Relaxed structures from a DFT study of GeH4 adsorbed on hydroxylated β-Ga2O3(010), with 5.8 terminal OH and 5.8 bridging OH per nm²

They can include metastable forms and reference structures, such as a clean host or a free molecule. Learned potentials proposed many of the starting structures, and made any amorphous part.

A slab (Ga48GeH36O88), relaxed in r2SCAN+rVV10 with the first 64 atoms held:
173
Lattice="11.595 0 0 -2.9132 11.8541 0 0 0 29" pbc="T T F"
H 0.086 2.013 5
H 5.877 2.017 5.003
H 3.481 5.823 5.08
H 9.279 5.826 5.08
H 0.776 6.104 5.14
H 6.575 6.106 5.142
H 3.143 9.469 5.338
H 8.938 9.467 5.337
O 2.661 6.245 5.365
O 8.458 6.245 5.366
O -0.102 5.953 5.536
O 5.697 5.956 5.538
O 2.764 10.25 5.752
O 8.56 10.249 5.751
O -0.211 1.915 5.909
O 5.583 1.913 5.912
H -0.789 7.461 6.334
H 5.008 7.463 6.335
H 4.661 0.448 6.402
H 10.461 0.448 6.402
H -1.98 11.414 6.382
H 3.818 11.414 6.382
H 4.384 3.201 6.571
H 10.173 3.206 6.567
Ga 0.117 4.928 7.009
Ga 5.914 4.929 7.009
Ga 2.827 6.977 6.999
Ga 8.624 6.977 7
O 1.466 0.061 7.066
O 7.263 0.061 7.067
O -1.32 7.886 7.054
O 4.476 7.888 7.054
O 1.3 11.826 7.138
O 7.098 11.827 7.137
O 1.547 3.789 7.156
O 7.344 3.789 7.156
O 4.306 3.982 7.152
O 10.102 3.982 7.155
O 1.374 8.075 7.207
O 7.172 8.075 7.207
Ga 1.709 9.922 7.244
Ga 7.506 9.922 7.244
Ga 1.116 1.959 7.26
Ga 6.912 1.959 7.261
Ga 2.921 4.041 8.534
Ga 8.717 4.042 8.535
Ga 4.236 1.048 8.644
Ga 10.034 1.049 8.644
O 2.686 2.036 8.598
O 8.483 2.036 8.598
O 0.06 5.902 8.586
O 5.857 5.903 8.587
O 2.857 5.961 8.554
O 8.654 5.961 8.554
Ga -0.029 7.827 8.558
Ga 5.768 7.827 8.558
O 0.17 9.835 8.603
O 5.967 9.835 8.604
Ga -1.381 10.825 8.586
Ga 4.416 10.825 8.587
O 2.834 9.941 8.747
O 8.632 9.941 8.747
O 0.025 1.931 8.768
O 5.823 1.93 8.769
O 4.15 3.979 10.048
O 9.947 3.978 10.049
O -1.293 7.881 10.039
O 4.504 7.879 10.04
O 1.541 3.848 10.133
O 7.339 3.847 10.134
Ga -0.036 4.838 10.068
Ga 5.763 4.838 10.069
Ga 2.897 7.002 10.072
Ga 8.695 7.002 10.073
O 1.33 8.015 10.138
O 7.127 8.013 10.139
O 4.275 0.049 10.189
O 10.073 0.047 10.187
Ga 1.329 1.869 10.22
Ga 7.127 1.869 10.22
Ga 1.549 9.993 10.212
Ga 7.347 9.991 10.212
O -1.403 11.814 10.157
O 4.397 11.814 10.158
Ga 2.982 4.043 11.561
Ga 8.782 4.043 11.566
O 0.046 5.902 11.568
O 5.846 5.9 11.572
O 2.812 5.96 11.591
O 8.612 5.96 11.592
Ga -0.126 7.82 11.564
Ga 5.67 7.817 11.565
O 0.091 9.802 11.646
O 5.888 9.797 11.648
Ga 4.353 1.066 11.733
Ga 10.151 1.063 11.731
O 0.171 1.924 11.742
O 5.971 1.923 11.742
O 2.775 2.061 11.658
O 8.574 2.059 11.66
O 2.708 9.942 11.745
O 8.504 9.937 11.745
Ga -1.479 10.812 11.712
Ga 4.321 10.813 11.714
O 4.286 4.01 13.004
O 10.082 4.009 13.01
O 4.384 7.843 13.02
O -1.415 7.851 13.018
Ga 0.074 4.895 13.088
Ga 5.877 4.887 13.089
Ga 2.797 6.961 13.134
Ga 8.6 6.956 13.138
O 10.061 0.026 13.248
O 1.631 3.911 13.172
O 7.435 3.909 13.174
O 1.243 7.949 13.156
O 7.043 7.941 13.166
Ga 1.442 9.96 13.228
Ga 7.241 9.954 13.231
O 4.265 0.034 13.254
Ga 1.406 1.894 13.259
Ga 7.213 1.896 13.255
O -1.438 11.825 13.262
O 4.361 11.827 13.265
Ga 3.195 3.997 14.512
Ga 9 3.994 14.534
Ga 5.501 7.846 14.53
Ga -0.299 7.854 14.528
O 0.023 1.957 14.646
O 5.811 1.979 14.625
O 2.777 2.163 14.63
O 8.583 2.157 14.635
O 5.902 5.944 14.615
O 0.112 5.962 14.605
O 0.043 9.698 14.585
O 5.839 9.693 14.584
O 2.852 5.896 14.673
O 8.665 5.893 14.678
O 2.739 9.884 14.736
O 8.536 9.892 14.742
Ga 4.207 1.029 14.819
Ga 10.01 1.015 14.814
Ga -1.406 10.8 14.808
Ga 4.39 10.795 14.807
H 5.774 2.746 15.223
H -0.072 2.761 15.195
H -0.334 5.47 15.335
H 5.438 5.469 15.343
H 3.386 6.398 15.356
H 9.194 6.403 15.362
H 2.206 10.295 15.456
H 8.002 10.305 15.462
O 10.378 4.041 15.84
O 4.484 4.049 15.893
O -1.351 7.524 16.023
O 4.452 7.517 16.026
O 4.444 0.008 16.29
O 7.306 11.845 16.286
H 7.397 4.108 16.414
H -1.74 8.304 16.428
H 4.07 8.299 16.435
O -1.232 11.532 16.441
O 4.533 11.53 16.443
H 6.598 0.038 16.731
H 0.866 0.112 16.724
H 0.656 11.7 16.687
H 6.432 11.69 16.683
H 10.105 3.942 16.755
H 4.141 4.047 16.791
H 6.29 2.202 17.567
Ge 7.291 3.328 17.728
H 8.666 2.777 18.078
H 6.833 4.309 18.798

A slab (Ga48GeH36O88), relaxed in r2SCAN+rVV10 with the first 64 atoms held:
173
Lattice="11.595 0 0 -2.9132 11.8541 0 0 0 29" pbc="T T F"
H 0.086 2.013 5
H 5.877 2.017 5.003
H 3.481 5.823 5.08
H 9.279 5.826 5.08
H 0.776 6.104 5.14
H 6.575 6.106 5.142
H 3.143 9.469 5.338
H 8.938 9.467 5.337
O 2.661 6.245 5.365
O 8.458 6.245 5.366
O -0.102 5.953 5.536
O 5.697 5.956 5.538
O 2.764 10.25 5.752
O 8.56 10.249 5.751
O -0.211 1.915 5.909
O 5.583 1.913 5.912
H -0.789 7.461 6.334
H 5.008 7.463 6.335
H 4.661 0.448 6.402
H 10.461 0.448 6.402
H -1.98 11.414 6.382
H 3.818 11.414 6.382
H 4.384 3.201 6.571
H 10.173 3.206 6.567
Ga 0.117 4.928 7.009
Ga 5.914 4.929 7.009
Ga 2.827 6.977 6.999
Ga 8.624 6.977 7
O 1.466 0.061 7.066
O 7.263 0.061 7.067
O -1.32 7.886 7.054
O 4.476 7.888 7.054
O 1.3 11.826 7.138
O 7.098 11.827 7.137
O 1.547 3.789 7.156
O 7.344 3.789 7.156
O 4.306 3.982 7.152
O 10.102 3.982 7.155
O 1.374 8.075 7.207
O 7.172 8.075 7.207
Ga 1.709 9.922 7.244
Ga 7.506 9.922 7.244
Ga 1.116 1.959 7.26
Ga 6.912 1.959 7.261
Ga 2.921 4.041 8.534
Ga 8.717 4.042 8.535
Ga 4.236 1.048 8.644
Ga 10.034 1.049 8.644
O 2.686 2.036 8.598
O 8.483 2.036 8.598
O 0.06 5.902 8.586
O 5.857 5.903 8.587
O 2.857 5.961 8.554
O 8.654 5.961 8.554
Ga -0.029 7.827 8.558
Ga 5.768 7.827 8.558
O 0.17 9.835 8.603
O 5.967 9.835 8.604
Ga -1.381 10.825 8.586
Ga 4.416 10.825 8.587
O 2.834 9.941 8.747
O 8.632 9.941 8.747
O 0.025 1.931 8.768
O 5.823 1.93 8.769
O 4.149 3.978 10.049
O 9.947 3.979 10.048
O -1.293 7.878 10.04
O 4.504 7.881 10.039
O 1.542 3.847 10.134
O 7.338 3.848 10.133
Ga -0.035 4.838 10.069
Ga 5.761 4.838 10.069
Ga 2.898 7.002 10.073
Ga 8.694 7.002 10.073
O 1.33 8.013 10.139
O 7.128 8.015 10.138
O 4.275 0.047 10.188
O 10.073 0.05 10.188
Ga 1.329 1.869 10.219
Ga 7.128 1.868 10.22
Ga 1.549 9.991 10.212
Ga 7.347 9.994 10.212
O -1.4 11.814 10.157
O 4.395 11.814 10.158
Ga 2.985 4.042 11.566
Ga 8.78 4.043 11.561
O 0.048 5.9 11.571
O 5.843 5.902 11.569
O 2.815 5.96 11.592
O 8.609 5.96 11.592
Ga -0.127 7.816 11.565
Ga 5.671 7.82 11.564
O 0.09 9.797 11.648
O 5.888 9.802 11.646
Ga 4.354 1.063 11.731
Ga 10.15 1.066 11.733
O 0.173 1.923 11.742
O 5.969 1.924 11.742
O 2.776 2.059 11.66
O 8.572 2.061 11.659
O 2.707 9.937 11.745
O 8.505 9.943 11.745
Ga -1.477 10.813 11.713
Ga 4.318 10.812 11.713
O 4.285 4.008 13.01
O 10.083 4.01 13.003
O -1.413 7.843 13.02
O 4.382 7.85 13.017
Ga 0.08 4.887 13.089
Ga 5.872 4.894 13.089
Ga 2.802 6.956 13.137
Ga 8.594 6.961 13.135
O 4.263 0.026 13.248
O 1.637 3.909 13.174
O 7.428 3.911 13.172
O 1.245 7.941 13.165
O 7.041 7.949 13.155
Ga 1.443 9.954 13.231
Ga 7.239 9.96 13.228
O 10.061 0.033 13.254
Ga 1.415 1.896 13.255
Ga 7.203 1.894 13.259
O -1.437 11.827 13.265
O 4.359 11.826 13.263
Ga 3.203 3.995 14.534
Ga 8.993 3.996 14.512
Ga -0.296 7.846 14.53
Ga 5.498 7.854 14.528
O 0.013 1.979 14.626
O 5.821 1.956 14.647
O 2.786 2.157 14.636
O 8.575 2.163 14.631
O 0.104 5.944 14.614
O 5.91 5.962 14.604
O 0.041 9.693 14.583
O 5.84 9.698 14.585
O 2.869 5.893 14.677
O 8.65 5.895 14.673
O 2.739 9.892 14.742
O 8.536 9.883 14.734
Ga 4.212 1.015 14.813
Ga 10.005 1.028 14.818
Ga -1.408 10.794 14.806
Ga 4.391 10.8 14.808
H -0.032 2.75 15.217
H 5.724 2.762 15.194
H -0.356 5.47 15.344
H 5.465 5.471 15.335
H 3.396 6.403 15.361
H 9.182 6.397 15.357
H 2.204 10.305 15.462
H 8.002 10.291 15.455
O 4.584 4.041 15.839
O 10.286 4.05 15.89
O -1.345 7.518 16.026
O 4.446 7.523 16.023
O 10.242 0.006 16.29
O 1.508 11.844 16.286
H 1.619 4.116 16.437
H -1.724 8.301 16.437
H 4.056 8.303 16.428
O -1.267 11.522 16.445
O 4.564 11.531 16.441
H 0.796 0.022 16.737
H 6.662 0.109 16.725
H 0.633 11.686 16.682
H 6.454 11.696 16.686
H 4.31 3.942 16.754
H 9.947 4.027 16.789
H 0.505 2.19 17.544
Ge 1.505 3.312 17.735
H 2.878 2.754 18.084
H 1.04 4.269 18.82

A slab (Ga48GeH36O88), relaxed in r2SCAN+rVV10 with the first 64 atoms held:
173
Lattice="11.595 0 0 -2.9132 11.8541 0 0 0 29" pbc="T T F"
H 0.086 2.013 5
H 5.877 2.017 5.003
H 3.481 5.823 5.08
H 9.279 5.826 5.08
H 0.776 6.104 5.14
H 6.575 6.106 5.142
H 3.143 9.469 5.338
H 8.938 9.467 5.337
O 2.661 6.245 5.365
O 8.458 6.245 5.366
O -0.102 5.953 5.536
O 5.697 5.956 5.538
O 2.764 10.25 5.752
O 8.56 10.249 5.751
O -0.211 1.915 5.909
O 5.583 1.913 5.912
H -0.789 7.461 6.334
H 5.008 7.463 6.335
H 4.661 0.448 6.402
H 10.461 0.448 6.402
H -1.98 11.414 6.382
H 3.818 11.414 6.382
H 4.384 3.201 6.571
H 10.173 3.206 6.567
Ga 0.117 4.928 7.009
Ga 5.914 4.929 7.009
Ga 2.827 6.977 6.999
Ga 8.624 6.977 7
O 1.466 0.061 7.066
O 7.263 0.061 7.067
O -1.32 7.886 7.054
O 4.476 7.888 7.054
O 1.3 11.826 7.138
O 7.098 11.827 7.137
O 1.547 3.789 7.156
O 7.344 3.789 7.156
O 4.306 3.982 7.152
O 10.102 3.982 7.155
O 1.374 8.075 7.207
O 7.172 8.075 7.207
Ga 1.709 9.922 7.244
Ga 7.506 9.922 7.244
Ga 1.116 1.959 7.26
Ga 6.912 1.959 7.261
Ga 2.921 4.041 8.534
Ga 8.717 4.042 8.535
Ga 4.236 1.048 8.644
Ga 10.034 1.049 8.644
O 2.686 2.036 8.598
O 8.483 2.036 8.598
O 0.06 5.902 8.586
O 5.857 5.903 8.587
O 2.857 5.961 8.554
O 8.654 5.961 8.554
Ga -0.029 7.827 8.558
Ga 5.768 7.827 8.558
O 0.17 9.835 8.603
O 5.967 9.835 8.604
Ga -1.381 10.825 8.586
Ga 4.416 10.825 8.587
O 2.834 9.941 8.747
O 8.632 9.941 8.747
O 0.025 1.931 8.768
O 5.823 1.93 8.769
O 4.149 3.978 10.049
O 9.947 3.979 10.048
O -1.293 7.879 10.04
O 4.504 7.881 10.04
O 1.542 3.847 10.134
O 7.338 3.848 10.133
Ga -0.035 4.838 10.069
Ga 5.761 4.838 10.069
Ga 2.898 7.002 10.073
Ga 8.694 7.002 10.073
O 1.33 8.013 10.139
O 7.128 8.015 10.139
O 4.275 0.047 10.188
O 10.073 0.05 10.189
Ga 1.329 1.869 10.219
Ga 7.128 1.868 10.22
Ga 1.549 9.991 10.213
Ga 7.347 9.994 10.212
O -1.4 11.814 10.157
O 4.395 11.814 10.158
Ga 2.985 4.043 11.566
Ga 8.78 4.043 11.561
O 0.048 5.9 11.572
O 5.843 5.903 11.569
O 2.815 5.96 11.592
O 8.61 5.961 11.592
Ga -0.127 7.816 11.565
Ga 5.671 7.82 11.564
O 0.09 9.797 11.648
O 5.888 9.802 11.646
Ga 4.354 1.063 11.731
Ga 10.15 1.066 11.733
O 0.173 1.923 11.742
O 5.969 1.924 11.742
O 2.776 2.059 11.66
O 8.573 2.061 11.659
O 2.707 9.937 11.745
O 8.505 9.943 11.745
Ga -1.477 10.813 11.713
Ga 4.318 10.812 11.713
O 4.285 4.009 13.01
O 10.083 4.01 13.004
O -1.413 7.844 13.02
O 4.382 7.851 13.018
Ga 0.08 4.888 13.09
Ga 5.872 4.895 13.089
Ga 2.802 6.956 13.138
Ga 8.594 6.961 13.135
O 4.263 0.026 13.248
O 1.637 3.909 13.174
O 7.428 3.911 13.172
O 1.245 7.941 13.166
O 7.041 7.949 13.156
Ga 1.443 9.954 13.232
Ga 7.239 9.96 13.229
O 10.062 0.034 13.255
Ga 1.415 1.896 13.255
Ga 7.203 1.894 13.259
O -1.436 11.827 13.265
O 4.359 11.826 13.263
Ga 3.202 3.995 14.534
Ga 8.993 3.997 14.513
Ga -0.296 7.846 14.53
Ga 5.498 7.854 14.529
O 0.014 1.979 14.626
O 5.821 1.957 14.646
O 2.786 2.158 14.636
O 8.575 2.163 14.63
O 0.104 5.944 14.615
O 5.91 5.962 14.605
O 0.041 9.693 14.585
O 5.84 9.698 14.585
O 2.868 5.893 14.678
O 8.65 5.896 14.674
O 2.739 9.892 14.743
O 8.537 9.884 14.736
Ga 4.213 1.015 14.814
Ga 10.005 1.029 14.819
Ga -1.407 10.795 14.807
Ga 4.391 10.8 14.809
H -0.025 2.747 15.222
H 5.724 2.762 15.194
H -0.359 5.469 15.343
H 5.464 5.47 15.335
H 3.396 6.402 15.362
H 9.184 6.398 15.357
H 2.204 10.305 15.463
H 8.003 10.295 15.456
O 4.582 4.041 15.839
O 10.283 4.049 15.893
O -1.345 7.518 16.026
O 4.446 7.524 16.023
O 10.242 0.008 16.29
O 1.509 11.845 16.286
H 1.606 4.106 16.424
H -1.726 8.3 16.436
H 4.056 8.304 16.428
O -1.265 11.531 16.443
O 4.564 11.532 16.442
H 0.8 0.039 16.731
H 6.663 0.112 16.724
H 0.634 11.69 16.683
H 6.454 11.699 16.687
H 4.309 3.939 16.755
H 9.942 4.042 16.791
H 0.489 2.202 17.571
Ge 1.503 3.317 17.733
H 2.876 2.748 18.066
H 1.064 4.292 18.815
